Simulation summary

With DFT (PBEsol), we obtain for Ga2S2Te (I4_1md, No. 109) (+1.5% biaxial strain in the (110) plane, other dimensions held) a lowest optical phonon at the zone centre (negative if imaginary) of 44.16 cm⁻¹, a mean electronic relative permittivity of 6.591 and a long-wavelength refractive index (mean over directions) of 2.567.

With PET-OMAD-S (machine-learned potential), we obtain for ZrTi2N3 (P-6m2) a lowest optical phonon at the zone centre (negative if imaginary) of 83.36 cm⁻¹.

Calculations on Sr5MgO6 (C2/m) (+2% biaxial strain in the (100) plane) with DFT (PBEsol) yield a lowest optical phonon at the zone centre (negative if imaginary) of -107.7 cm⁻¹, a mean electronic relative permittivity of 3.886 and a long-wavelength refractive index (mean over directions) of 1.971.

With SevenNet-l3i5 (machine-learned potential), we obtain for PtAuCuZn (Pmmm, No. 47) a lowest optical phonon at the zone centre (negative if imaginary) of 74.43 cm⁻¹.